DFT results

monoclinic MnFe2Ni3 in C2/m (under uniaxial strain of -1% in the [100] direction) was studied in DFT-PBEsol, where its average volume per atom equals 10.6 Å³ per atom.